Simulation summary

When a complex of H at an interstitial site and a substitutional Na impurity at the Mg site (H_i–Na_Mg) in magnesium oxide (MgO) (Fm-3m) (charge -1, spin 1/2, about C3v symmetry, nucleus: Mg with 1 H at 1.86 Å and 6 O at 2.09 to 2.19 Å, 1.86 Å from the atom with the most spin, mean of 3 alike) is calculated with r²SCAN on HSE06 geometries (remark: this charge is never the stable one; the sign means little, as η is near 1), the quadrupole coupling eQVzz/h of ²⁵Mg is -1.92 MHz.